Computed values

According to r2SCAN, CaCuAu4Ga2 (R-3m) has a density of states at the Fermi level of 0.32 per eV per atom.

At the r2SCAN level, Y2Rh5AgB2 (P4/mbm) shows a density of states at the Fermi level of 0.44 per eV per atom.

According to r2SCAN, LaAu4Zn9 (I4/mcm) has a density of states at the Fermi level of 0.35 per eV per atom.

At the r2SCAN level, ScPd6Au (P4/mmm) shows a density of states at the Fermi level of 0.86 per eV per atom.

According to r2SCAN, BaAgGe (Pmma) has a density of states at the Fermi level of 0.30 per eV per atom.

According to r2SCAN, ordered Hf0.5Zr0.5C (R-3m) has a density of states at the Fermi level of 0.12 per eV per atom.

According to r2SCAN, BaCa2Ga2Al3 (P63/mmc) has a density of states at the Fermi level of 0.31 per eV per atom.

At the r2SCAN level, Ca3Pt4Al4 (I-43m) shows a density of states at the Fermi level of 0.46 per eV per atom.